Calculated properties

1. reaction RuO(chd)* → Ru(chd)* + O* on Ru(0001), chd: 1,3-cyclohexadiene: rev-vdW-DF2 (remark: this method missed its lab check; the barrier may be far too high, as the path may not begin at the reactant's lowest pose) activation energy from the adsorbed reactant 0.50 eV
2. dissociation of RhO(acac)* into Rh(acac)* and O* on Rh(111), acac: acetylacetonate: r2SCAN+rVV10//rev-vdW-DF2 (remark: the same calculation in rev-vdW-DF2 missed its lab check; the slab's lower magnetic state isn't used) activation energy from the adsorbed reactant 0.54 eV
3. the reaction N(CH3)2* → CH3NCH2* + H* on Si-terminated PtSi(011) (axes b < a < c): rev-vdW-DF2 (remark: this method missed its lab check) activation energy from the adsorbed reactant 0.76 eV
4. reaction chain-C6* → 2 CCC* on Ni-terminated δ-Ni2Si(100) (axes b < a < c), chain-C6: a chain of bare carbon atoms: r2SCAN+rVV10//rev-vdW-DF2 (remark: the same calculation in rev-vdW-DF2 missed its lab check; the surface itself rearranges; a much lower path may exist) activation energy from the adsorbed reactant 1.87 eV